Relaxed structures from a DFT study of the reaction P(SiH3)3(g) + Cl* → P(SiH3)2* + SiH3Cl(g) (exchange with a surface group; the two bonds swap partners) at a surface Si atom on Cl-covered Si(001)-2×1

They can include metastable forms, forms that only their symmetry keeps from distorting, and reference structures, such as a clean host or a free molecule. Many lattices were held, and may come from another functional. Learned potentials proposed many of the starting structures, and made any amorphous part.

A slab (16 Cl, 41 H, 1 P and 115 Si atoms), relaxed in r2SCAN+rVV10 with the first 64 atoms held:
173
Lattice="15.3748 0 0 0 15.3748 0 0 0 30" pbc="T T F"
H 1.922 0.789 6
H 5.766 0.789 6
H 9.609 0.789 6
H 13.453 0.789 6
H 1.922 3.055 6
H 5.766 3.055 6
H 9.609 3.055 6
H 13.453 3.055 6
H 1.922 4.633 6
H 5.766 4.633 6
H 9.609 4.633 6
H 13.453 4.633 6
H 1.922 6.899 6
H 5.766 6.899 6
H 9.609 6.899 6
H 13.453 6.899 6
H 1.922 8.476 6
H 5.766 8.476 6
H 9.609 8.476 6
H 13.453 8.476 6
H 1.922 10.742 6
H 5.766 10.742 6
H 9.609 10.742 6
H 13.453 10.742 6
H 1.922 12.32 6
H 5.766 12.32 6
H 9.609 12.32 6
H 13.453 12.32 6
H 1.922 14.586 6
H 5.766 14.586 6
H 9.609 14.586 6
H 13.453 14.586 6
Si 1.922 1.922 6.968
Si 5.766 1.922 6.968
Si 9.609 1.922 6.968
Si 13.453 1.922 6.968
Si 1.922 5.766 6.968
Si 5.766 5.766 6.968
Si 9.609 5.766 6.968
Si 13.453 5.766 6.968
Si 1.922 9.609 6.968
Si 5.766 9.609 6.968
Si 9.609 9.609 6.968
Si 13.453 9.609 6.968
Si 1.922 13.453 6.968
Si 5.766 13.453 6.968
Si 9.609 13.453 6.968
Si 13.453 13.453 6.968
Si 0 1.922 8.327
Si 3.844 1.922 8.327
Si 7.687 1.922 8.327
Si 11.531 1.922 8.327
Si 0 5.766 8.327
Si 3.844 5.766 8.327
Si 7.687 5.766 8.327
Si 11.531 5.766 8.327
Si 0 9.609 8.327
Si 3.844 9.609 8.327
Si 7.687 9.609 8.327
Si 11.531 9.609 8.327
Si 0 13.453 8.327
Si 3.844 13.453 8.327
Si 7.687 13.453 8.327
Si 11.531 13.453 8.327
Si 3.874 0 9.683
Si 7.657 0 9.682
Si 11.563 0 9.683
Si 15.345 0 9.683
Si 3.875 3.844 9.682
Si 7.657 3.844 9.682
Si 11.564 3.844 9.682
Si 15.345 3.844 9.682
Si 3.874 7.687 9.682
Si 7.657 7.687 9.682
Si 11.563 7.687 9.682
Si 15.344 7.687 9.683
Si 3.874 11.532 9.682
Si 7.656 11.532 9.681
Si 11.563 11.532 9.682
Si 15.344 11.531 9.682
Si 1.922 0.001 10.961
Si 9.61 -0.001 10.959
Si 1.923 3.844 10.96
Si 9.611 3.843 10.957
Si 1.922 7.688 10.961
Si 9.61 7.687 10.959
Si 1.921 11.531 10.96
Si 9.609 11.535 10.956
Si 5.766 0 11.115
Si 13.454 0 11.117
Si 5.766 3.843 11.114
Si 13.454 3.843 11.117
Si 5.766 7.687 11.114
Si 13.454 7.686 11.117
Si 5.766 11.532 11.114
Si 13.455 11.531 11.116
Si 1.923 1.923 12.282
Si 9.613 1.922 12.277
Si 1.922 5.765 12.282
Si 9.611 5.764 12.278
Si 1.921 9.61 12.282
Si 9.61 9.614 12.272
Si 1.921 13.453 12.281
Si 9.609 13.454 12.282
Si 5.767 1.922 12.51
Si 13.455 1.922 12.514
Si 5.766 5.765 12.51
Si 13.454 5.765 12.514
Si 5.765 9.61 12.508
Si 13.455 9.609 12.511
Si 5.768 13.453 12.512
Si 13.455 13.452 12.513
Si 0.095 1.923 13.764
Si 3.754 1.923 13.76
Si 7.784 1.923 13.756
Si 11.439 1.923 13.761
Si 0.095 5.766 13.765
Si 3.753 5.765 13.761
Si 7.782 5.766 13.757
Si 11.438 5.764 13.762
Si 0.094 9.61 13.766
Si 3.753 9.609 13.759
Si 7.783 9.615 13.752
Si 11.437 9.61 13.752
Si 0.094 13.454 13.766
Si 3.752 13.453 13.757
Si 7.781 13.455 13.766
Si 11.44 13.452 13.76
Si 0.719 0.003 14.976
Si 3.137 0 14.969
Si 8.404 0.006 14.975
Si 10.823 0 14.971
Si 0.716 3.844 14.977
Si 3.136 3.844 14.976
Si 8.398 3.845 14.969
Si 10.818 3.843 14.978
Si 0.72 7.688 14.976
Si 3.139 7.688 14.972
Si 8.401 7.693 14.959
Si 10.821 7.691 14.966
Si 0.719 11.532 14.976
Si 3.137 11.531 14.97
Si 8.403 11.532 14.974
Si 10.822 11.529 14.97
Cl 0.037 0.012 16.916
Cl 3.848 0 16.9
Cl 7.715 0.02 16.913
Cl 0.016 3.847 16.911
Cl 3.842 3.847 16.909
Cl 7.657 3.82 16.888
Cl 11.531 3.835 16.907
Cl 0.036 7.69 16.916
Cl 3.846 7.688 16.904
Cl 7.657 7.715 16.877
Cl 11.553 7.71 16.887
Cl 0.035 11.536 16.916
Cl 3.848 11.534 16.9
Cl 7.708 11.53 16.911
Cl 11.533 11.52 16.901
Cl 11.534 15.372 16.902
H 6.37 5.84 19.323
P 9.42 5.945 19.494
H 8.129 8.689 19.904
H 10.548 8.769 19.905
H 7.341 3.85 20.294
Si 7.403 5.332 20.26
Si 9.363 8.011 20.375
H 10.861 3.587 20.808
Si 10.616 5.011 21.146
H 11.917 5.721 21.233
H 7.116 5.857 21.62
H 9.36 7.999 21.861
H 9.942 5.083 22.467

A slab (16 Cl, 41 H, 1 P and 115 Si atoms), relaxed in r2SCAN+rVV10 with the first 64 atoms held:
173
Lattice="15.3748 0 0 0 15.3748 0 0 0 30" pbc="T T F"
H 1.922 0.789 6
H 5.766 0.789 6
H 9.609 0.789 6
H 13.453 0.789 6
H 1.922 3.055 6
H 5.766 3.055 6
H 9.609 3.055 6
H 13.453 3.055 6
H 1.922 4.633 6
H 5.766 4.633 6
H 9.609 4.633 6
H 13.453 4.633 6
H 1.922 6.899 6
H 5.766 6.899 6
H 9.609 6.899 6
H 13.453 6.899 6
H 1.922 8.476 6
H 5.766 8.476 6
H 9.609 8.476 6
H 13.453 8.476 6
H 1.922 10.742 6
H 5.766 10.742 6
H 9.609 10.742 6
H 13.453 10.742 6
H 1.922 12.32 6
H 5.766 12.32 6
H 9.609 12.32 6
H 13.453 12.32 6
H 1.922 14.586 6
H 5.766 14.586 6
H 9.609 14.586 6
H 13.453 14.586 6
Si 1.922 1.922 6.968
Si 5.766 1.922 6.968
Si 9.609 1.922 6.968
Si 13.453 1.922 6.968
Si 1.922 5.766 6.968
Si 5.766 5.766 6.968
Si 9.609 5.766 6.968
Si 13.453 5.766 6.968
Si 1.922 9.609 6.968
Si 5.766 9.609 6.968
Si 9.609 9.609 6.968
Si 13.453 9.609 6.968
Si 1.922 13.453 6.968
Si 5.766 13.453 6.968
Si 9.609 13.453 6.968
Si 13.453 13.453 6.968
Si 0 1.922 8.327
Si 3.844 1.922 8.327
Si 7.687 1.922 8.327
Si 11.531 1.922 8.327
Si 0 5.766 8.327
Si 3.844 5.766 8.327
Si 7.687 5.766 8.327
Si 11.531 5.766 8.327
Si 0 9.609 8.327
Si 3.844 9.609 8.327
Si 7.687 9.609 8.327
Si 11.531 9.609 8.327
Si 0 13.453 8.327
Si 3.844 13.453 8.327
Si 7.687 13.453 8.327
Si 11.531 13.453 8.327
Si 3.876 0.001 9.682
Si 11.57 0 9.669
Si 15.355 -0.001 9.674
Si 3.887 3.848 9.689
Si 11.557 3.844 9.673
Si 15.36 3.844 9.675
Si 7.653 3.85 9.687
Si 3.882 7.687 9.695
Si 7.657 7.686 9.694
Si 11.538 7.69 9.691
Si 15.355 7.687 9.681
Si 3.88 11.529 9.688
Si 7.655 11.529 9.689
Si 11.537 11.529 9.685
Si 15.348 11.534 9.675
Si 7.649 15.372 9.673
Si 9.61 15.364 10.925
Si 1.925 0.003 10.961
Si 1.935 3.852 10.964
Si 9.608 3.859 10.959
Si 1.929 7.699 10.974
Si 9.591 7.725 11.001
Si 1.923 11.534 10.956
Si 9.591 11.493 10.989
Si 13.458 3.826 11.081
Si 5.774 3.871 11.146
Si 5.774 7.699 11.145
Si 13.451 7.689 11.088
Si 5.771 11.505 11.134
Si 13.445 11.542 11.083
Si 5.765 15.372 11.117
Si 13.465 15.368 11.093
Si 9.61 1.908 12.231
Si 1.927 1.928 12.281
Si 1.946 5.771 12.292
Si 9.613 5.78 12.297
Si 1.928 9.628 12.292
Si 1.924 13.455 12.279
Si 9.614 13.453 12.25
Si 13.468 5.745 12.448
Si 9.474 9.611 12.39
Si 5.77 1.927 12.509
Si 13.478 1.91 12.48
Si 13.432 9.625 12.459
Si 5.76 13.443 12.509
Si 13.459 13.455 12.488
Si 5.78 5.795 12.58
Si 5.761 9.597 12.575
Si 7.803 1.905 13.729
Si 11.448 1.875 13.68
Si 0.075 5.74 13.715
Si 11.489 5.743 13.719
Si 0.05 9.639 13.704
Si 11.428 9.619 13.696
Si 11.447 13.447 13.725
Si 7.791 13.452 13.727
Si 0.097 1.922 13.764
Si 3.757 1.925 13.76
Si 3.747 5.798 13.832
Si 7.825 5.769 13.845
Si 3.734 9.611 13.823
Si 3.746 13.447 13.767
Si 0.087 13.46 13.75
Si 7.633 9.568 14.074
Si 8.486 3.798 14.95
Si 10.91 3.793 14.893
Si 0.58 7.694 14.882
Si 10.955 7.68 14.923
Si 10.849 11.525 14.939
Si 8.411 15.368 14.949
Si 10.827 15.358 14.942
Si 0.717 -0.001 14.97
Si 3.137 0.002 14.968
Si 0.711 3.85 14.97
Si 3.127 3.839 14.976
Si 2.969 7.716 14.99
Si 0.675 11.532 14.957
Si 3.089 11.545 14.999
Si 8.445 11.579 14.986
Si 8.578 7.648 15.093
Cl 5.953 9.256 15.882
H 5.574 6.183 16.47
Cl 11.871 3.633 16.716
Cl 15.157 7.691 16.781
Cl 11.742 7.761 16.842
Cl 0.03 0.007 16.911
Cl 3.845 0.022 16.902
Cl 7.694 0.087 16.878
Cl 7.811 3.703 16.915
Cl 3.786 3.77 16.937
Cl 0.074 3.873 16.928
Cl 11.578 11.528 16.869
Cl 15.319 11.524 16.882
Cl 7.909 11.959 16.948
Cl 11.54 15.358 16.874
Cl 3.167 7.746 17.047
Cl 3.671 11.659 16.969
P 8.187 7.389 17.388
Si 6.12 6.542 17.79
H 10.338 5.172 17.943
H 5.444 7.624 18.525
H 6.276 5.366 18.669
Si 9.569 6.15 18.714
H 6.897 9.92 18.666
H 9.392 9.907 18.705
Si 8.134 9.146 18.826
H 10.43 7.109 19.438
H 8.631 5.506 19.662
H 8.108 8.396 20.109

A slab (16 Cl, 41 H, 1 P and 115 Si atoms), relaxed in r2SCAN+rVV10 with the first 64 atoms held:
173
Lattice="15.3748 0 0 0 15.3748 0 0 0 30" pbc="T T F"
H 1.922 0.789 6
H 5.766 0.789 6
H 9.609 0.789 6
H 13.453 0.789 6
H 1.922 3.055 6
H 5.766 3.055 6
H 9.609 3.055 6
H 13.453 3.055 6
H 1.922 4.633 6
H 5.766 4.633 6
H 9.609 4.633 6
H 13.453 4.633 6
H 1.922 6.899 6
H 5.766 6.899 6
H 9.609 6.899 6
H 13.453 6.899 6
H 1.922 8.476 6
H 5.766 8.476 6
H 9.609 8.476 6
H 13.453 8.476 6
H 1.922 10.742 6
H 5.766 10.742 6
H 9.609 10.742 6
H 13.453 10.742 6
H 1.922 12.32 6
H 5.766 12.32 6
H 9.609 12.32 6
H 13.453 12.32 6
H 1.922 14.586 6
H 5.766 14.586 6
H 9.609 14.586 6
H 13.453 14.586 6
Si 1.922 1.922 6.968
Si 5.766 1.922 6.968
Si 9.609 1.922 6.968
Si 13.453 1.922 6.968
Si 1.922 5.766 6.968
Si 5.766 5.766 6.968
Si 9.609 5.766 6.968
Si 13.453 5.766 6.968
Si 1.922 9.609 6.968
Si 5.766 9.609 6.968
Si 9.609 9.609 6.968
Si 13.453 9.609 6.968
Si 1.922 13.453 6.968
Si 5.766 13.453 6.968
Si 9.609 13.453 6.968
Si 13.453 13.453 6.968
Si 0 1.922 8.327
Si 3.844 1.922 8.327
Si 7.687 1.922 8.327
Si 11.531 1.922 8.327
Si 0 5.766 8.327
Si 3.844 5.766 8.327
Si 7.687 5.766 8.327
Si 11.531 5.766 8.327
Si 0 9.609 8.327
Si 3.844 9.609 8.327
Si 7.687 9.609 8.327
Si 11.531 9.609 8.327
Si 0 13.453 8.327
Si 3.844 13.453 8.327
Si 7.687 13.453 8.327
Si 11.531 13.453 8.327
Si 3.879 0 9.681
Si 11.561 0.001 9.667
Si 15.35 0.002 9.669
Si 3.885 3.848 9.688
Si 7.649 3.846 9.684
Si 11.552 3.843 9.675
Si 15.352 3.843 9.673
Si 3.89 7.689 9.7
Si 7.644 7.691 9.697
Si 11.54 7.686 9.682
Si 15.361 7.689 9.679
Si 3.889 11.526 9.696
Si 7.646 11.527 9.693
Si 11.544 11.53 9.679
Si 15.355 11.532 9.677
Si 7.651 15.372 9.678
Si 1.922 0.011 10.948
Si 9.609 15.363 10.937
Si 9.599 3.848 10.957
Si 1.928 3.852 10.955
Si 1.937 7.699 10.975
Si 9.589 7.688 10.982
Si 1.932 11.531 10.965
Si 9.593 11.515 10.973
Si 13.457 0.009 11.081
Si 13.453 3.828 11.082
Si 5.772 3.866 11.142
Si 13.452 7.678 11.074
Si 13.449 11.546 11.078
Si 5.765 15.367 11.123
Si 5.77 7.703 11.175
Si 5.772 11.5 11.164
Si 9.613 1.907 12.245
Si 1.921 1.931 12.272
Si 1.932 5.768 12.285
Si 9.581 5.759 12.298
Si 1.946 9.621 12.308
Si 9.564 9.604 12.321
Si 1.917 13.469 12.265
Si 9.609 13.452 12.268
Si 13.456 5.748 12.45
Si 13.441 9.612 12.429
Si 5.768 1.924 12.508
Si 13.465 1.915 12.484
Si 5.766 13.441 12.529
Si 13.448 13.474 12.464
Si 5.786 5.782 12.582
Si 5.783 9.601 12.64
Si 7.798 1.902 13.731
Si 11.448 1.897 13.709
Si 0.066 5.744 13.717
Si 11.462 5.744 13.698
Si 0.043 9.616 13.687
Si 11.463 9.611 13.692
Si 0.067 13.483 13.718
Si 11.456 13.465 13.725
Si 0.091 1.925 13.753
Si 3.749 1.934 13.751
Si 3.74 5.786 13.804
Si 7.796 13.437 13.764
Si 3.731 13.466 13.759
Si 7.811 5.776 13.868
Si 3.725 9.627 13.886
Si 7.821 9.558 13.935
Si 10.88 3.821 14.911
Si 0.586 7.692 14.897
Si 10.93 7.678 14.898
Si 0.593 11.537 14.902
Si 10.909 11.527 14.921
Si 0.706 0.004 14.964
Si 3.125 0.019 14.964
Si 0.7 3.849 14.966
Si 3.119 3.845 14.977
Si 8.467 3.792 14.953
Si 2.977 7.679 15.003
Si 2.988 11.597 14.984
Si 8.509 11.561 15.008
Si 8.408 15.368 14.96
Si 10.827 15.371 14.954
Si 8.55 7.634 15.181
H 5.788 6.275 16.516
Cl 5.688 9.767 16.607
Cl 11.867 7.699 16.735
Cl 11.69 3.767 16.803
Cl 15.226 7.698 16.816
Cl 11.659 11.51 16.836
Cl 15.212 11.513 16.813
Cl 7.683 0.033 16.886
Cl 11.543 0.005 16.882
Cl 3.845 0.079 16.891
Cl 7.872 3.619 16.918
Cl 3.814 3.805 16.919
Cl 0.012 3.861 16.904
Cl 0.013 15.368 16.901
Cl 3.216 7.576 17.046
Cl 3.285 11.938 17.001
Cl 8.163 11.886 17.018
P 8.249 7.869 17.403
Si 6.413 6.644 17.811
H 10.122 5.435 18.353
H 6.714 5.432 18.599
H 5.504 7.472 18.635
Si 5.607 10.313 18.615
H 5.664 11.782 18.704
Si 9.583 6.727 18.818
H 4.337 9.786 19.149
H 10.656 7.608 19.325
H 6.776 9.699 19.274
H 8.63 6.491 19.935

A slab (16 Cl, 41 H, 1 P and 115 Si atoms), relaxed in r2SCAN+rVV10 with the first 64 atoms held:
173
Lattice="15.3748 0 0 0 15.3748 0 0 0 30" pbc="T T F"
H 1.922 0.789 6
H 5.766 0.789 6
H 9.609 0.789 6
H 13.453 0.789 6
H 1.922 3.055 6
H 5.766 3.055 6
H 9.609 3.055 6
H 13.453 3.055 6
H 1.922 4.633 6
H 5.766 4.633 6
H 9.609 4.633 6
H 13.453 4.633 6
H 1.922 6.899 6
H 5.766 6.899 6
H 9.609 6.899 6
H 13.453 6.899 6
H 1.922 8.476 6
H 5.766 8.476 6
H 9.609 8.476 6
H 13.453 8.476 6
H 1.922 10.742 6
H 5.766 10.742 6
H 9.609 10.742 6
H 13.453 10.742 6
H 1.922 12.32 6
H 5.766 12.32 6
H 9.609 12.32 6
H 13.453 12.32 6
H 1.922 14.586 6
H 5.766 14.586 6
H 9.609 14.586 6
H 13.453 14.586 6
Si 1.922 1.922 6.968
Si 5.766 1.922 6.968
Si 9.609 1.922 6.968
Si 13.453 1.922 6.968
Si 1.922 5.766 6.968
Si 5.766 5.766 6.968
Si 9.609 5.766 6.968
Si 13.453 5.766 6.968
Si 1.922 9.609 6.968
Si 5.766 9.609 6.968
Si 9.609 9.609 6.968
Si 13.453 9.609 6.968
Si 1.922 13.453 6.968
Si 5.766 13.453 6.968
Si 9.609 13.453 6.968
Si 13.453 13.453 6.968
Si 0 1.922 8.327
Si 3.844 1.922 8.327
Si 7.687 1.922 8.327
Si 11.531 1.922 8.327
Si 0 5.766 8.327
Si 3.844 5.766 8.327
Si 7.687 5.766 8.327
Si 11.531 5.766 8.327
Si 0 9.609 8.327
Si 3.844 9.609 8.327
Si 7.687 9.609 8.327
Si 11.531 9.609 8.327
Si 0 13.453 8.327
Si 3.844 13.453 8.327
Si 7.687 13.453 8.327
Si 11.531 13.453 8.327
Si 3.875 0 9.682
Si 7.657 0 9.682
Si 11.563 0 9.682
Si 15.344 0 9.683
Si 3.875 3.844 9.681
Si 7.657 3.844 9.682
Si 11.562 3.844 9.682
Si 15.344 3.844 9.683
Si 3.874 7.687 9.681
Si 7.657 7.687 9.682
Si 11.561 7.687 9.682
Si 15.343 7.687 9.683
Si 3.874 11.531 9.681
Si 7.656 11.531 9.681
Si 11.562 11.532 9.681
Si 15.344 11.531 9.682
Si 1.923 0 10.96
Si 1.923 3.843 10.959
Si 9.61 3.844 10.96
Si 1.922 7.687 10.959
Si 9.609 7.687 10.96
Si 1.922 11.531 10.959
Si 9.609 11.533 10.957
Si 9.611 15.373 10.958
Si 5.765 0 11.115
Si 13.452 0 11.116
Si 5.765 3.844 11.115
Si 13.451 3.844 11.117
Si 5.765 7.687 11.115
Si 13.451 7.686 11.116
Si 5.764 11.532 11.114
Si 13.452 11.531 11.115
Si 1.923 1.922 12.28
Si 9.612 1.92 12.277
Si 1.922 5.765 12.279
Si 9.609 5.765 12.282
Si 1.922 9.609 12.279
Si 9.609 9.613 12.275
Si 1.922 13.453 12.28
Si 9.61 13.452 12.281
Si 5.766 1.922 12.51
Si 13.452 1.922 12.513
Si 5.765 5.765 12.511
Si 13.448 5.765 12.514
Si 5.764 9.61 12.509
Si 13.45 9.609 12.511
Si 5.767 13.453 12.511
Si 13.453 13.453 12.512
Si 0.094 1.921 13.759
Si 3.752 1.923 13.762
Si 7.783 1.92 13.753
Si 11.437 1.924 13.761
Si 0.092 5.765 13.757
Si 3.75 5.765 13.761
Si 7.779 5.764 13.76
Si 11.434 5.765 13.768
Si 0.092 9.609 13.757
Si 3.75 9.608 13.76
Si 7.78 9.613 13.752
Si 11.435 9.61 13.758
Si 0.094 13.453 13.76
Si 3.752 13.452 13.76
Si 7.78 13.453 13.762
Si 11.438 13.452 13.762
Si 0.716 0 14.971
Si 3.134 -0.001 14.971
Si 8.401 0.002 14.971
Si 10.819 0.001 14.972
Si 0.711 3.844 14.969
Si 3.131 3.844 14.975
Si 8.395 3.839 14.969
Si 10.815 3.842 14.98
Si 0.71 7.687 14.967
Si 3.128 7.686 14.972
Si 8.39 7.692 14.966
Si 10.813 7.691 14.975
Si 0.712 11.53 14.969
Si 3.131 11.53 14.971
Si 8.399 11.53 14.973
Si 10.818 11.53 14.973
Cl 0.023 0.001 16.908
Cl 3.838 0 16.904
Cl 7.708 0.008 16.908
Cl 11.523 0.001 16.905
Cl 0 3.846 16.899
Cl 3.829 3.848 16.91
Cl 7.656 3.812 16.887
Cl 11.529 3.833 16.909
Cl 0.006 7.687 16.899
Cl 3.822 7.686 16.909
Cl 7.633 7.726 16.878
Cl 11.547 7.713 16.898
Cl 0.006 11.527 16.901
Cl 3.835 11.529 16.904
Cl 7.705 11.527 16.91
Cl 11.516 11.525 16.908
P 9.419 5.902 19.436
H 9.337 8.944 19.653
H 6.708 4.547 19.829
H 6.594 6.962 19.924
Si 7.373 5.769 20.346
H 11.471 7.998 20.29
Si 9.998 7.844 20.397
H 11.885 4.451 20.479
H 9.846 3.181 20.747
Si 10.457 4.528 20.873
H 7.391 5.713 21.831
H 9.61 7.926 21.829
H 10.371 4.966 22.29

A slab (16 Cl, 41 H, 1 P and 115 Si atoms), relaxed in r2SCAN+rVV10 with the first 64 atoms held:
173
Lattice="15.3748 0 0 0 15.3748 0 0 0 30" pbc="T T F"
H 1.922 0.789 6
H 5.766 0.789 6
H 9.609 0.789 6
H 13.453 0.789 6
H 1.922 3.055 6
H 5.766 3.055 6
H 9.609 3.055 6
H 13.453 3.055 6
H 1.922 4.633 6
H 5.766 4.633 6
H 9.609 4.633 6
H 13.453 4.633 6
H 1.922 6.899 6
H 5.766 6.899 6
H 9.609 6.899 6
H 13.453 6.899 6
H 1.922 8.476 6
H 5.766 8.476 6
H 9.609 8.476 6
H 13.453 8.476 6
H 1.922 10.742 6
H 5.766 10.742 6
H 9.609 10.742 6
H 13.453 10.742 6
H 1.922 12.32 6
H 5.766 12.32 6
H 9.609 12.32 6
H 13.453 12.32 6
H 1.922 14.586 6
H 5.766 14.586 6
H 9.609 14.586 6
H 13.453 14.586 6
Si 1.922 1.922 6.968
Si 5.766 1.922 6.968
Si 9.609 1.922 6.968
Si 13.453 1.922 6.968
Si 1.922 5.766 6.968
Si 5.766 5.766 6.968
Si 9.609 5.766 6.968
Si 13.453 5.766 6.968
Si 1.922 9.609 6.968
Si 5.766 9.609 6.968
Si 9.609 9.609 6.968
Si 13.453 9.609 6.968
Si 1.922 13.453 6.968
Si 5.766 13.453 6.968
Si 9.609 13.453 6.968
Si 13.453 13.453 6.968
Si 0 1.922 8.327
Si 3.844 1.922 8.327
Si 7.687 1.922 8.327
Si 11.531 1.922 8.327
Si 0 5.766 8.327
Si 3.844 5.766 8.327
Si 7.687 5.766 8.327
Si 11.531 5.766 8.327
Si 0 9.609 8.327
Si 3.844 9.609 8.327
Si 7.687 9.609 8.327
Si 11.531 9.609 8.327
Si 0 13.453 8.327
Si 3.844 13.453 8.327
Si 7.687 13.453 8.327
Si 11.531 13.453 8.327
Si 3.873 0 9.682
Si 7.656 0 9.682
Si 11.562 0 9.681
Si 15.344 0 9.683
Si 3.873 3.844 9.682
Si 7.655 3.844 9.682
Si 11.562 3.843 9.682
Si 15.343 3.844 9.683
Si 3.873 7.687 9.682
Si 7.656 7.688 9.683
Si 11.561 7.688 9.682
Si 15.343 7.688 9.683
Si 3.873 11.531 9.682
Si 7.656 11.531 9.682
Si 11.561 11.531 9.682
Si 15.343 11.531 9.683
Si 1.921 0 10.961
Si 9.61 0.002 10.957
Si 1.921 3.844 10.96
Si 9.609 3.842 10.957
Si 1.921 7.687 10.96
Si 9.608 7.688 10.96
Si 1.921 11.531 10.96
Si 9.609 11.53 10.959
Si 5.764 0 11.114
Si 13.452 0 11.116
Si 5.764 3.844 11.115
Si 13.452 3.844 11.116
Si 5.764 7.687 11.115
Si 13.451 7.688 11.116
Si 5.765 11.53 11.115
Si 13.452 11.531 11.116
Si 1.921 1.922 12.281
Si 9.609 1.922 12.28
Si 1.92 5.766 12.282
Si 9.607 5.764 12.277
Si 1.92 9.609 12.28
Si 9.608 9.61 12.282
Si 1.921 13.452 12.281
Si 9.61 13.455 12.274
Si 5.764 1.922 12.511
Si 13.451 1.922 12.512
Si 5.762 5.766 12.511
Si 13.45 5.766 12.511
Si 5.764 9.609 12.513
Si 13.448 9.61 12.514
Si 5.763 13.453 12.509
Si 13.451 13.453 12.512
Si 0.092 1.922 13.761
Si 3.749 1.923 13.761
Si 7.778 1.921 13.759
Si 11.436 1.922 13.762
Si 0.09 5.765 13.761
Si 3.748 5.766 13.763
Si 7.779 5.765 13.756
Si 11.434 5.765 13.758
Si 0.09 9.61 13.76
Si 3.748 9.609 13.762
Si 7.779 9.608 13.762
Si 11.434 9.61 13.766
Si 0.091 13.453 13.761
Si 3.75 13.452 13.761
Si 7.781 13.454 13.751
Si 11.434 13.453 13.758
Si 0.713 0 14.972
Si 3.132 0 14.972
Si 10.816 -0.001 14.972
Si 0.708 3.844 14.973
Si 3.128 3.844 14.973
Si 8.395 3.844 14.97
Si 10.814 3.845 14.973
Si 0.707 7.688 14.973
Si 3.126 7.688 14.974
Si 8.394 7.685 14.974
Si 10.817 7.684 14.974
Si 0.708 11.531 14.973
Si 3.128 11.531 14.974
Si 8.392 11.535 14.969
Si 10.814 11.535 14.976
Si 8.396 15.373 14.968
Cl 0.014 0.001 16.907
Cl 3.837 -0.001 16.905
Cl 11.516 0 16.906
Cl 0.007 3.845 16.907
Cl 3.826 3.844 16.908
Cl 7.69 3.843 16.903
Cl 11.51 3.848 16.909
Cl 0 7.689 16.905
Cl 3.829 7.692 16.907
Cl 7.656 7.664 16.894
Cl 11.558 7.659 16.894
Cl 0.006 11.528 16.906
Cl 3.824 11.527 16.909
Cl 7.644 11.562 16.884
Cl 11.544 11.555 16.898
Cl 7.69 15.368 16.9
P 9.545 9.565 19.424
H 9.427 6.51 19.561
H 6.631 8.812 19.879
H 7.037 11.189 20.069
H 11.522 7.432 20.341
Si 10.046 7.591 20.365
Si 7.555 9.842 20.417
H 12.156 10.837 20.352
Si 10.751 10.829 20.829
H 10.218 12.214 20.795
H 9.576 7.478 21.77
H 7.606 9.717 21.896
H 10.726 10.338 22.231
